Simulation summary

1. GeOs<sub>2</sub>Ru<sub>2</sub>Sn<sub>3</sub> (space group P1): DFT-PBE energy of mixing ΔE<sub>mix</sub> (reference states: Ru<sub>4</sub>GeSn<sub>3</sub> and Os<sub>4</sub>GeSn<sub>3</sub>, both in space group R3) -6.534 meV atom⁻¹